{"formula": "hydroxylated α-cristobalite SiO₂(101) (single silanols, 4.9 OH/nm²)", "case": "band of the bend of OH bonded to Si (mixed with the Si-O stretch of OH bonded to Si; motion of the slab's own bonds; one mode per cell) at the reacting site before the step O-H* + Ru(EtCp)(dmpd) → O-Ru(EtCp)* + Hdmpd (dmpd = 2,4-dimethylpentadienyl), 1.6 nm² cell", "xc": "PBEsol", "remark": "not checked against measurements", "infrared intensity I_⊥ (per cell, field perpendicular to the surface plane) [km/mol]": 11}
{"formula": "the gas-phase dissociative electron attachment e⁻ + Y(NEtMe)2(OH) → Y(NEtMe)(OH)⁻ + NEtMe", "xc": "PBE0-D3(BJ)//ωB97X-D3(BJ)", "remark": "not checked against measurements", "reaction threshold energy from thermochemistry at 0 K [eV]": 2.70}
{"formula": "initially bare GaAs(110) surface at HBr coverage of 4.4 nm⁻²", "case": "1.35 nm² cell", "xc": "r2SCAN+rVV10", "remark": "from a provisional projection", "ICOHP(Br-Ga), mean for added Br bonded to 1 Ga [eV]": -6.19, "average covalent bond order ICOBI between Br and Ga for newly added Br bonded to 1 Ga": 0.93}
{"formula": "cubic Sc₂O₃", "case": "Pd interstitial, in the lowest form on its migration path", "xc": "r²SCAN", "remark": "a rival form or path lies close; not checked against measurements", "lowest principal elastic dipole moment at charge 0 (positive sign: defect expands the lattice) [eV]": 6.8, "P_2 (q = 0), elastic dipole tensor eigenvalue with P_1 ≤ P_2 ≤ P_3 (positive for expansion) [eV]": 21.2, "maximum eigenvalue of the elastic dipole tensor P_ij for q = 0 (positive = expansive) [eV]": 21.2}
{"formula": "NbSi₂", "sg": "P6₂22, no. 180", "case": "Niᵢ diffusion", "xc": "PBEsol on r2SCAN geometries", "remark": "not checked against measurements", "E_m along [100] [eV]": 2.16, "migration barrier in all three dimensions [eV]": 2.47, "highest saddle-point energy along the Ni diffusion path relative to bulk Ni [eV]": 3.08}
{"formula": "bare θ-TaN(0001), ending in Ta", "case": "Mo atom (in C6MoO6; bonded to 6 C, and to 2 Ta of the surface) of reacted Mo(CO)6 (split into C5MoO5 (on Ta) and CO (on Ta)), coverage 1.12 per nm²", "xc": "RPBE ΔSCF on r2SCAN+rVV10 geometries", "remark": "not checked against measurements; the surface is metastable, as it has a lower form; other products may be lower; less sure for a transition metal in a compound", "Mo 3d5/2 core-level shift vs. Mo bonded to 6 C in gaseous molybdenum hexacarbonyl (adsorbate-free surface work function added) [eV]": -1.79}
{"formula": "Ta₅N₆", "sg": "P6₃/mcm, no. 193", "case": "vanadium interstitial", "xc": "r²SCAN", "remark": "not checked against measurements; the ideal crystal is unstable in this method", "V defect formation energy (reference: elemental bulk V) [eV]": 0.66}
{"formula": "Zn+Sn co-substituted rocksalt AlN (cation-site fractions: 25% Zn, 25% Sn)", "case": "stress-free, one quasi-random Al24Zn12Sn12N48 cell", "xc": "r2SCAN+rVV10", "mean atomic charge of Al from Bader analysis [e]": 2.52, "mean atomic charge of Sn from Bader analysis [e]": 2.23, "mean atomic charge of Zn from Bader analysis [e]": 1.19, "mean atomic charge of N from Bader analysis [e]": -2.12}
{"formula": "rutile SnO₂", "sg": "P4₂/mnm, no. 136", "case": "Re on the Sn site, charge +2, spin 1/2, about D2h symmetry, nucleus: O with 3 Sn at 2.05 to 2.10 Å, 3.78 Å from the atom with the most spin, mean of 4 alike", "xc": "HSE06", "isotropic ¹⁷O hyperfine constant A_iso [MHz]": -8.22, "¹⁷O anisotropic hfi parameter (A∥ − a)/2 [MHz]": -1.85, "nuclear quadrupole coupling constant of ¹⁷O [MHz]": 6.87, "quadrupolar asymmetry parameter η_Q": 0.21, "integrated spin magnetization in the atom's Voronoi volume [electrons]": 0.011, "N_s↑ − N_s↓ in the atom's PAW sphere [electrons]": 0.001}
{"formula": "ordered In₀.₇₅Al₀.₂₅As", "sg": "P4̄3m, no. 215", "case": "Pt interstitial, an ordered alloy", "xc": "HSE06", "remark": "a lower state may be missing; this method missed its lab check on levels", "emission FWHM at 300 K for electron capture in charge state +1 [eV]": 0.29}
{"formula": "the aqueous cleavage of the Si-F bond of Si(OH)3-F by OH⁻", "case": "4 further explicit waters, etchant at 1 mol/L, associative path", "xc": "DLPNO-CCSD(T)/CBS//B3LYP-D4 plus ωB97M-V/SMD solvation", "remark": "this method missed its lab check; the change with temperature is unreliable", "log10 of the Eyring rate constant per bond (s⁻¹) at 80 °C and 1 M etchant": 5.7}
{"formula": "LiTaO₃", "sg": "R3c, no. 161", "case": "LiNbO3-type structure, in biaxial tension in (0001), equal strains in the plane, free along its normal", "xc": "r²SCAN", "average in-plane true stress at 0.8% biaxial strain [GPa]": 1.90, "average in-plane true stress at 2% biaxial strain [GPa]": 4.38, "average in-plane true stress at 4% biaxial strain [GPa]": 7.98, "average in-plane true stress at 6% biaxial strain [GPa]": 10.9}
{"formula": "a-InGaZnO (In:Ga:Zn = 1:3:6)", "case": "O atom (bonded to 1 In, 1 Ga and 2 Zn at 1.88 to 2.18 Å), defect-free, quenched sample 5", "xc": "r²SCAN", "remark": "such values missed their lab check; a learned potential made the glass", "¹⁷O quadrupolar coupling constant C_Q [MHz]": 2.29, "η_Q": 0.49}
{"formula": "wurtzite GaN", "sg": "P6₃mc, no. 186", "case": "complex of As on the N site and As on the N site, charge +1, spin 1/2, about Cs symmetry, nucleus: As with 4 Ga at 2.28 to 2.34 Å, part of the defect and with the most spin, mean of 2 alike", "xc": "r2SCAN on HSE06 geometries", "⁷⁵As NQCC [MHz]": 134, "integrated spin magnetization in the atom's Voronoi volume [electrons]": 0.257}
{"formula": "pristine copper (110) substrate", "case": "C atom (in C2H5Zn; bonded to 2 H, C and Zn) of the adsorbed product of the step ZnEt2 → ZnEt* + Et*, coverage 0.93 per nm²", "xc": "RPBE ΔSCF on r2SCAN+rVV10 geometries", "remark": "its lab check passed, but had no case like this; the product may have lower forms", "E_B(C 1s) (E_F = 0, calibrated to one experimental line) [eV]": 283.09}
{"formula": "bare TiN(100)", "case": "ordered monolayer of the carboxylic acid C12H25NO2 (R-COOH → RCOO* + ½ H2, R = 11-aminoundecyl), 3.2 molecules per nm², 2 per cell", "xc": "r2SCAN+rVV10 on rev-vdW-DF2 geometries", "remark": "this kind of calculation missed its lab check; such changes were mostly too negative", "work-function modification Δϕ due to the coating [eV]": 0.41}
{"formula": "a-InGaZnO₄ slab with a surface OH concentration of 6.9 per nm²", "case": "reaction O-H* + SiH2Cl2 → O-SiH2Cl* + HCl (first ligand exchange), 1.16 nm² cell", "xc": "transition-state theory on RPBE//r2SCAN+rVV10", "remark": "r2SCAN+rVV10 missed its lab check on barriers; a higher saddle may lie on the way; one patch of a glass that a learned potential made", "log10 of the reaction rate per free site (s⁻¹) from the gas phase at 1 Torr and 100 °C": -4.5, "log10 of the reaction rate per free site (s⁻¹) from the gas phase at 1 Torr and 200 °C": -3.3, "log10 of the reaction rate per free site (s⁻¹) from the gas phase at 1 Torr and 300 °C": -2.6, "log10 of the reaction rate per free site (s⁻¹) from the gas phase at 1 Torr and 400 °C": -2.0}
{"formula": "near-interface O vacancy complexed with 2 H atoms at Al₂O₃/In₀.₅Ga₀.₅As(110)", "case": "0.3 Å into the amorphous Al2O3 from interface 1, the upper (110) face of In0.5Ga0.5As against Al2O3", "xc": "HSE06", "remark": "one site in one model", "total spin magnetisation in charge state +2 [μB]": 0.00}
{"formula": "missing Ge atom close to the GeO₂/Ge(001) heterointerface", "case": "2.1 Å into the Ge from interface 1, at a site bonded to 4 Ge", "xc": "r²SCAN", "remark": "one site in one model; one charge is only metastable; the defect moves or rebonds away from this site; includes a wider rearrangement of the stack; its rebonding leaves an atom further out short of a bond; not converged with the cell's size; the same calculation in HSE06 missed its lab check", "E_t − E_v (-2/-4), Ge [eV]": 0.88}
{"formula": "O(2×1)/Mo(110) (θ = 0.50 ML, threefold hollow)", "case": "reaction SiH3(NiPr2) → SiH3* + NiPr2* (dissociative adsorption), 1.12 nm² cell", "xc": "r2SCAN+rVV10", "TS bond length of the Si–N bond that is cleaved [Å]": 2.57, "lower bound on ν_imag at the transition state [cm-1]": 141}
{"formula": "SiO2 on Si(001)", "case": "O atom (bonded to 2 Si at 1.63 Å with an angle of 144°; 3.1 Å from the defect's centre; 1.0 Å into the Si from the interface) at a Si dangling bond (backed by three Si, a model of the Pb1 centre) with B in place of the Si (charge -1; spin moment 1 μB; 1.0 Å into the Si from the interface) in a stack", "xc": "HSE06", "remark": "one small model of the interface", "IAO partial charge on O in the ground state [e]": -0.90}
{"formula": "hydroxylated monoclinic ZrO₂ (1̄11) facet with 4.5 μ-OH groups per nm²", "case": "B atom (in BCl2; bonded to 2 Cl, and to 2 O of the surface) of the adsorbed product of the step O-H* + BCl3 → O-BCl2* + HCl, coverage 0.75 per nm²", "xc": "HSE06 ΔSCF on r2SCAN+rVV10 geometries", "remark": "its lab check passed, but had no case like this; the product may have lower forms", "B 1s binding energy (referenced to the vacuum level of the adsorbate-free surface, calibrated to one measured line) [eV]": 196.88}
{"formula": "isolated Cr adatom on Rh(111)", "xc": "transition-state theory on PBEsol", "remark": "the same calculation in r2SCAN+rVV10 missed its lab check on barriers; functionals disagree on its spin", "per-path rate constant for hopping in the lowest-barrier direction at 25 °C [s⁻¹]": 2.7e+09, "per-path rate constant for hopping in the lowest-barrier direction at 100 °C [s⁻¹]": 1.1e+10, "per-path rate constant for hopping in the lowest-barrier direction at 250 °C [s⁻¹]": 5.3e+10, "per-path rate constant for hopping in the lowest-barrier direction at 400 °C [s⁻¹]": 1.3e+11}
{"formula": "RuTi", "sg": "Pm3̄m, no. 221", "case": "Na diffusion via vacancies, on Ti's site, paired with a vacancy of Ti, rich limits set by the pure elements or spontaneous vacancies, ignoring other compounds", "xc": "r²SCAN", "remark": "this method missed its lab check; may not be converged with the cell's size; an upper bound; diffusion in real samples may be far faster", "Ru-rich activation energy for diffusion via equilibrium vacancies [eV]": 5.01, "Ti-rich activation energy for diffusion via equilibrium vacancies [eV]": 6.71}